cubic Y2O3 (Ia-3), Sn on Y's site, on the Y site with 6 O neighbours at a mean 2.28 Å, net spin 1 μB at charge -2 and 0 μB at charge -3
functional: HISS
remark: one charge is never the lowest (negative U); this method missed its lab check
(2-/3-) thermodynamic transition level above the valence band edge: 5.97 eV
(2-/3-) thermodynamic transition level below the conduction band edge: 0.45 eV

H_i defect in amorphous In-Nb oxide, cation ratio In:Nb = 5:1, Fermi level at the conduction band minimum, against ½H2
functional: HISS
remark: a learned potential made the glass; not checked against measurements; single trapped electrons weren't searched, and may be lower in hybrids; some of its traps are shallow in r2SCAN, and may ionise in a larger cell
σ of the defect formation energy E^f over all sampled sites for q = -1: 0.43 eV

amorphous InGaZnO4 with 6.9 OH per nm², band of the antisymmetric C-H stretch of CH3 bonded to Al (4 modes per cell) at the reacting site before the step O-H* + O-AlMe2* → (O)2AlMe* + CH4 (earlier: AlMe3 monomer binds at O-H and loses Me as CH4), 1.2 nm² cell
functional: GGA-PBEsol
remark: not checked against measurements; one small patch, and a learned potential made the glass
infrared intensity I⊥ (per cell, field perpendicular to the surface plane): 12 km/mol

gallium zinc oxide (amorphous, 1 Ga per 1 Zn), Ga atom (bonded to 4 O; 3.42 Å from the defect) at an O vacancy holding one H (charge +1; as H on metal; the missing O was bonded to 1 Ga and 2 Zn; nearest metals Zn at 1.7 Å, Zn at 2.0 Å, Ga at 2.9 Å, Ga at 3.0 Å and Ga at 3.4 Å)
functional: LAK on r2SCAN geometries
remark: such values missed their lab check; a learned potential made the glass
nuclear quadrupole coupling constant C_Q of ⁷¹Ga: 9.7 MHz

Al(CH₃)₂ adsorbed on the Al-terminated Al₃Ta(110) surface precovered with 17.2 Al atoms/nm², 1.4 nm² cell
functional: rev-vdW-DF2
net Bader charge of the adsorbate: 0.04 e
work-function difference between the surface with and without the adsorbate: -0.03 eV
highest adsorbate normal-mode frequency (harmonic approximation): 3008 1/cm

rearranged form of amorphous SiO2 with F, one impact of a neutral 15 eV Ar atom, incident along the normal, aimed at a point 0.1 Å from the highest atom, which is F, on a line that passes 0.10 Å from F 0.8 Å above the top and 1.02 Å from Si 0.4 Å below the top, slab at 0 K
functional: r2SCAN molecular dynamics
remark: the total energy wasn't well conserved; one trajectory, not a mean; a learned potential made the glass
kinetic energy of all atoms neither sputtered nor reflected at the end of the run (702 fs): 1.82 eV
ΔE_pot at end of run (702 fs): 5.25 eV
final energy loss to the surrounding solid through damping after 702 fs: 8.61 eV

hydroxylated hexagonal La₂O₃(0001) at a coverage of 10.0 OH per nm², reaction O-Ta(NMe2)4* + H2O → O-Ta(NMe2)3(OH)* + HNMe2 (co-reactant's ligand exchange; following O-H* + Ta(NMe2)5 → O-Ta(NMe2)4* + HNMe2; the grafted Ta is bonded to one O of the surface), 1.20 nm² cell
functional: transition-state theory on RPBE//r2SCAN+rVV10
remark: r2SCAN+rVV10 missed its lab check on barriers; a higher saddle may lie on the way; the barrier may be largely the molecule's release from another site
log10 of the rate coefficient in s⁻¹ for crossing the barrier out of the adsorbed state at 300 °C: 5.6
log10 of the rate coefficient in s⁻¹ for crossing the barrier out of the adsorbed state at 400 °C: 6.7

clean (100) surface of germanium with p(2×2) ordering of buckled dimers, C atom (bonded to H, C and S, and to Ge of the surface; one of 2 alike) of intact adsorbed thiophene, coverage 0.78 per nm²
functional: r2SCAN ΔSCF on r2SCAN+rVV10 geometries
remark: its lab check passed, but had no case like this
C 1s binding energy (referenced to the vacuum level of the adsorbate-free surface, calibrated to one measured line): 289.50 eV

bare anatase TiO2(101), ordered monolayer of the thiol C7H8S (R-SH → RS* + H*, R = benzyl, H* on a surface anion), 5.17 molecules per nm², 2 per cell
functional: rev-vdW-DF2
remark: this kind of calculation missed its lab check; such tilts were far too large; protons moved, so the layer isn't quite the equation's product
average inclination of the tails to the substrate normal: 13.5 deg

wurtzite ZnO (#186), Ag_Zn, in its lowest form at each charge
functional: HSE
remark: not checked against measurements
relaxation volume in charge state 0: 7.1 Å^3
slope of the defect formation energy versus biaxial strain in the (001) plane (tensile positive) for charge state 0: -108 meV/%
slope of defect formation energy vs. axial tensile strain, uniaxial stress in the [100] direction, q = 0: -30 meV/%

SiH₃Cl(a) → SiH₂Cl(a) + H(a) on Si-terminated NbSi₂(101̄2) predosed to a coverage of 6.5 Br atoms/nm², 1.53 nm² cell
functional: optB88-vdW//rev-vdW-DF2
remark: not checked against measurements; the surface itself rearranges
ΔE of reaction with adsorbates at infinite separation: 0.29 eV

clean bixbyite In₂O₃(111) surface, N atom (bonded to 2 C and Hf, and to In of the surface; one of 2 alike) of intact adsorbed Hf(NEtMe)4, coverage 0.56 per nm²
functional: HSE06 ΔSCF on r2SCAN+rVV10 geometries
remark: its lab check passed, but had no case like this
N 1s binding energy (referenced to the vacuum level of the adsorbate-free surface, calibrated to one measured line): 403.55 eV

α-Al₂O₃, nearest-neighbor Ga_Al–Si_Al pair, charge -1, C3 symmetry, atom: the defect's Si, with 6 O as neighbours
functional: HSE06 at r2SCAN's lattice
highest single-atom vibrational wavenumber with all other atoms frozen: 529 1/cm

HfO2 (Pca21), Si on Hf's site next to interstitial H, charge 0, spin 1/2, about C1 symmetry, nucleus: O with 3 Hf at 2.06 to 2.13 Å, 2.78 Å from the atom with the most spin
functional: r2SCAN on HSE06 geometries
remark: this charge is never the stable one; the electron may be partly the host's own
CQ(¹⁷O): 1.50 MHz
net spin within the atom's Voronoi cell: 0.033 electrons

indium gallium oxide (amorphous, 2 In per 1 Ga), O atom (bonded to 4 In; 3.85 Å from the defect) at interstitial H (charge -1; as H on metal; nearest metals In at 1.8 Å, In at 2.0 Å, In at 2.1 Å, Ga at 3.2 Å and In at 3.5 Å)
functional: LAK on r2SCAN geometries
remark: such values missed their lab check; a learned potential made the glass; usually not the lowest form at this charge
¹⁷O QCC (C_Q): 2.16 MHz

interface-adjacent H interstitial in the HfO₂/GaAs(110) heterostructure, 5.4 Å into the amorphous HfO2 from interface 1, the upper (110) face of GaAs against HfO2, bonded to 1 O at charge +1, bonded to 2 Hf at charge -1
functional: HSE
remark: one site in one model; shallow levels aren't counted
thermodynamically stable charge state for EF at the GaAs valence band maximum: 1 e
stable charge state for the Fermi level at the GaAs conduction band minimum: -1 e